Computed values

silicon-I, Co_i-B_Si complex, charge 0, spin 1, about C3v symmetry, nucleus: Si with 4 Si at 2.36 to 2.41 Å and 1 Co at 2.44 Å, 2.44 Å from the atom with the most spin, mean of 3 alike / DFT-HSE06 / spin density integrated over the atom's Voronoi cell: 0.032 electrons / s-projected spin magnetization within the atom's PAW sphere: 0.002 electrons / site-projected net spin of p character (PAW sphere): 0.019 electrons / d-projected spin magnetization within the atom's PAW sphere: -0.003 electrons
4H-silicon carbide [P63mc], v_C-O_C complex, 4H polytype, charge +1, spin 1/2, on the hexagonal site of C and the quasi-cubic site of C, about Cs symmetry, nucleus: Si with 3 C at 1.87 to 1.91 Å and 1 Si at 2.62 Å, with the most spin, mean of 2 alike / PBEsol on HSE06 geometries / spin density integrated over the atom's Voronoi cell: 0.201 electrons
baddeleyite-type hafnium oxide, Ti_i defect, charge +1, spin 1/2, about Ci symmetry, nucleus: Hf with 7 O at 2.03 to 2.24 Å, 3.3 Å from the atom with the most spin, mean of 2 alike / DFT-HSE06 / spin density integrated over the atom's Voronoi cell: 0.001 electrons / d-projected spin magnetization within the atom's PAW sphere: 0.001 electrons